Within r²SCAN+rVV10, SnTe₆Ti [C2/m, monoclinic] is found to have an effective mass of electrons of 0.32 m_e. Within r²SCAN+rVV10, Ag₂Se₄Sn₃ [C2/m, monoclinic] is found to have an effective mass of electrons of 0.23 m_e.